First-principles data

Formula; Space group; Functional; Square root of the a-axis mean-square displacement of Ca at 298 K [Å]; rms displacement u_rms of Ca along [010] at T = 298 K [Å]; rms displacement of Ca along c at 298 K [Å]; Square root of the a-axis mean-square displacement of Mo at 298 K [Å]; rms displacement u_rms of Mo along [010] at T = 298 K [Å]; rms displacement of Mo along c at 298 K [Å]
Ca3MoO6; P21/c; r²SCAN; 0.089; 0.080; 0.096; 0.063; 0.061; 0.063